According to DFT (r2SCAN), Al6P3As2Sb (Pmm2) (at the lattice parameters of Ga6P3As2Sb) has an average nearest-neighbour interatomic distance of 2.421 Å and a mean distance between the aluminum site and the 4 closest atoms of 2.442 Å.